Computed values

Within ωB97M-V//PBE0-D3(BJ), the gas-phase reaction Ge(NEtMe)4 + NH3 → Ge(NH2)(NEtMe)3 + HNEtMe (remark: not checked against measurements) is found to have a ΔH_298K for the reaction of 10.9 kJ mol⁻¹, a G(products) − G(reactants) at 298 K and 1 bar of -6 kJ mol⁻¹, a G(products) − G(reactants) at 500 K and 1 bar of -19 kJ mol⁻¹ and a G(products) − G(reactants) at 700 K and 1 bar of -31 kJ mol⁻¹.
the gas-phase reaction RuHF4 → RuF3 + HF was studied in CCSD(T)//PBE0-D3(BJ) (remark: not checked against measurements), where its ΔH_298K for the reaction equals -15.0 kJ mol⁻¹.
Within ωB97M-V//ωB97X-D3(BJ), the reaction MoO2Br2(g) + SiH4(g) → MoO2(SiH3)Br(g) + HBr(g) (remark: not checked against measurements; a species has a lower, rearranged form) is found to have a 298 K reaction enthalpy of 110.5 kJ mol⁻¹, a molar Gibbs energy change on reaction at 100 °C and a pressure of 1 bar of 103.2 kJ mol⁻¹, a molar Gibbs energy change on reaction at 200 °C and a pressure of 1 bar of 101.1 kJ mol⁻¹, a molar Gibbs energy change on reaction at 300 °C and a pressure of 1 bar of 99.0 kJ mol⁻¹ and a molar Gibbs energy change on reaction at 400 °C and a pressure of 1 bar of 96.7 kJ mol⁻¹.
the gas-phase formation of WCl5I and AlClI2 from WCl6 and AlI3 via ligand exchange was studied in CCSD(T)//ωB97X-D3(BJ) (remark: not checked against measurements), where its 298 K reaction enthalpy equals -6.3 kJ mol⁻¹.
the gas-phase reaction BiBr3 + H2O → BiBr2(OH) + HBr was studied in ωB97M-V//PBE0-D3(BJ) (remark: not checked against measurements), where its ΔH_298K for the reaction equals 75.7 kJ mol⁻¹, its G(products) − G(reactants) at 298 K and 1 bar equals 72 kJ mol⁻¹, its G(products) − G(reactants) at 500 K and 1 bar equals 69 kJ mol⁻¹ and its G(products) − G(reactants) at 700 K and 1 bar equals 64 kJ mol⁻¹.
Within ωB97M(2)//PBE0-D3(BJ), the gas-phase reaction Al(NEt2)3 + NH3 → Al(NH2)(NEt2)2 + HNEt2 (remark: not checked against measurements) is found to have a ΔH_298K for the reaction of -4.1 kJ mol⁻¹.
Within ωB97M(2)//PBE0-D3(BJ), the gas-phase reaction V(OEt)4 + H2O → V(OH)(OEt)3 + EtOH (remark: not checked against measurements) is found to have a ΔH_298K for the reaction of 17.4 kJ mol⁻¹.
Within CCSD(T)//ωB97X-D3(BJ), the reaction TaI5(g) + SiH4(g) → Ta(SiH3)I4(g) + HI(g) (remark: not checked against measurements) is found to have a 298 K reaction enthalpy of 102.5 kJ mol⁻¹.
Within CCSD(T)//ωB97X-D3(BJ), the gas-phase reaction Al(CH3)3 + Si(NH2)4 → Al(NHSi(NH2)3)(CH3)2 + CH4 (second reactant: a molecular model of an amino group; surface modeled: silicon nitride) (remark: not checked against measurements; the new group bends back onto the metal, which a surface may not allow) is found to have a 298 K reaction enthalpy of -161.8 kJ mol⁻¹.
the gas-phase reaction AlEt3 → AlHEt2 + C2H4 was studied in ωB97M(2)//PBE0-D3(BJ) (remark: not checked against measurements), where its ΔH_298K for the reaction equals 120.1 kJ mol⁻¹.
the gas-phase reaction BH2Br → BH + HBr was studied in r2SCAN-D4//PBE0-D3(BJ) (remark: not checked against measurements; the program warned about an electronic state), where its ΔH_298K for the reaction equals 452.5 kJ mol⁻¹.
the gas-phase reaction SiH3(CH2SiMe3) → SiH2 + SiMe4 was studied in ωB97M(2)//PBE0-D3(BJ), where its ΔH_298K for the reaction equals 234.4 kJ mol⁻¹.
Within ωB97M-V//ωB97X-D3(BJ), the gas-phase reaction between SiH(CH3)3 and atomic H yielding Si(CH3)3 and H2 by abstraction is found to have a 298 K reaction enthalpy of -31.4 kJ mol⁻¹, a molar Gibbs energy change on reaction at 100 °C and a pressure of 1 bar of -39.5 kJ mol⁻¹, a molar Gibbs energy change on reaction at 200 °C and a pressure of 1 bar of -41.7 kJ mol⁻¹, a molar Gibbs energy change on reaction at 300 °C and a pressure of 1 bar of -43.8 kJ mol⁻¹ and a molar Gibbs energy change on reaction at 400 °C and a pressure of 1 bar of -45.9 kJ mol⁻¹.
Within rev-vdW-DF2//PBE0-D3(BJ), the gas-phase reaction Mo(N(CH3)2)4 → Mo(CH3NCH2)(N(CH3)2)2 + HN(CH3)2 (remark: not checked against measurements) is found to have a ΔH_298K of reaction of 157.7 kJ mol⁻¹.
the gas-phase reaction Al(CH3)2Cp → Al(cyclo[CCHCHCHCH])(CH3) + CH4 was studied in optB88-vdW//PBE0-D3(BJ) (remark: not checked against measurements), where its ΔH_298K of reaction equals 198.6 kJ mol⁻¹.
Within ωB97M-V//PBE0-D3(BJ), the gas-phase reaction CH3NC(CH3)NCO → CH3NCCH2 + NHCO (remark: not checked against measurements) is found to have a ΔH_298K of reaction of 117.4 kJ mol⁻¹.
Within PBE0-D3(BJ), the gas-phase reaction Co(Me-amd)2 → Co(Me-amd) + Me-amd (Me-amd: N,N'-dimethylacetamidinate) (remark: not checked against measurements; a ground state's spin is unsure) is found to have a ΔH_298K of reaction of 393.1 kJ mol⁻¹ and an entropy of reaction at 298 K and 1 bar of 180 J/(mol K).
the gas-phase reaction Pt(dmap)2 + H2O → Pt(OH)(dmap) + Hdmap (dmap: 1-dimethylamino-2-propoxo) was studied in ωB97M-V//PBE0-D3(BJ) (remark: not checked against measurements), where its ΔH_298K for the reaction equals 191.3 kJ mol⁻¹, its G(products) − G(reactants) at 298 K and 1 bar equals 168 kJ mol⁻¹, its G(products) − G(reactants) at 500 K and 1 bar equals 153 kJ mol⁻¹ and its G(products) − G(reactants) at 700 K and 1 bar equals 138 kJ mol⁻¹.
Within PBE0-D3(BJ), the gas-phase reaction HfEt4 + H2O → HfEt3(OH) + C2H6 (remark: not checked against measurements) is found to have a ΔH_298K for the reaction of -189.6 kJ mol⁻¹ and an entropy of reaction at 298 K and 1 bar of 9 J/(mol K).
Within r2SCAN-D4//PBE0-D3(BJ), the gas-phase reaction PH2Cl → PH + HCl (remark: not checked against measurements) is found to have a ΔH_298K for the reaction of 213.3 kJ mol⁻¹.
the gas-phase reaction MoO2F → MoO2 + F was studied in rev-vdW-DF2//PBE0-D3(BJ), where its ΔH_298K of reaction equals 602.1 kJ mol⁻¹.
Within PW6B95-D3(BJ)//ωB97X-D3(BJ), the gas-phase reaction between SiH3CH3 and atomic Br yielding SiH2CH3 and HBr by abstraction is found to have a 298 K reaction enthalpy of 21.8 kJ mol⁻¹.
Within rev-vdW-DF2//PBE0-D3(BJ), the gas-phase reaction CF3C(O)CCOH → OHCCCO + CF3 (remark: not checked against measurements) is found to have a ΔH_298K of reaction of 259.1 kJ mol⁻¹.
the gas-phase reaction cyclo[CH2CH2CH2CH2CHCH] → chd + H2 (chd: 1,3-cyclohexadiene) was studied in ωB97M(2)//PBE0-D3(BJ) (remark: not checked against measurements), where its ΔH_298K of reaction equals 118.5 kJ mol⁻¹.
the gas-phase reaction Ru(thd)2(CO)2 + H2 → RuH(thd)(CO)2 + Hthd (thd: 2,2,6,6-tetramethyl-3,5-heptanedionato) was studied in ωB97M(2)//PBE0-D3(BJ) (remark: not checked against measurements), where its ΔH_298K for the reaction equals 78.9 kJ mol⁻¹.
Within ωB97M-V//ωB97X-D3(BJ), the gas-phase insertion Pt(CH3)2(cod) + SiCl2 → Pt(SiCl2CH3)(CH3)(cod) (cod: 1,5-cyclooctadiene) (remark: this method missed its lab check on transition metals' reaction enthalpies) is found to have a 298 K reaction enthalpy of -269.2 kJ mol⁻¹, a molar Gibbs energy change on reaction at 100 °C and a pressure of 1 bar of -203.3 kJ mol⁻¹, a molar Gibbs energy change on reaction at 200 °C and a pressure of 1 bar of -185.0 kJ mol⁻¹, a molar Gibbs energy change on reaction at 300 °C and a pressure of 1 bar of -166.8 kJ mol⁻¹ and a molar Gibbs energy change on reaction at 400 °C and a pressure of 1 bar of -148.7 kJ mol⁻¹.
Within PW6B95-D3(BJ)//ωB97X-D3(BJ), the protonolysis reaction TaCl5(g) + HI(g) → TaCl4I(g) + HCl(g) (remark: the same calculation in ωB97M-V missed its lab check on transition metals' reaction enthalpies) is found to have a 298 K reaction enthalpy of 10.4 kJ mol⁻¹.
Within ωB97M(2)//PBE0-D3(BJ), the gas-phase reaction Sc(MeCp)3 → ScH(MeCp)2 + cyclo[C(CH2)CHCHCHCH] (remark: not checked against measurements) is found to have a ΔH_298K of reaction of 234.5 kJ mol⁻¹.
Within PW6B95-D3(BJ)//ωB97X-D3(BJ), the gas-phase reaction SiCl3(CH2CH2CH3) + SiH(NH2)3 → SiHCl2(CH2CH2CH3) + SiCl(NH2)3 (second reactant: a molecular model of a hydride on nitride; surface modeled: silicon nitride) (remark: not checked against measurements) is found to have a 298 K reaction enthalpy of -17.5 kJ mol⁻¹.
Within CCSD(T)//PBE0-D3(BJ), the gas-phase reaction AlCl3 + H2S → AlCl2(SH) + HCl (remark: not checked against measurements) is found to have a ΔH_298K for the reaction of 41.3 kJ mol⁻¹.
the gas-phase reaction CoCl2 → CoCl + Cl was studied in ωB97M-V//PBE0-D3(BJ), where its ΔH_298K of reaction equals 410.1 kJ mol⁻¹.
Within PBE0-D3(BJ)//ωB97X-D3(BJ), the gas-phase formation of SiF3CH3 and Al(CH3)2F from SiF4 and Al(CH3)3 via ligand exchange (remark: not checked against measurements) is found to have a 298 K reaction enthalpy of -73.1 kJ mol⁻¹.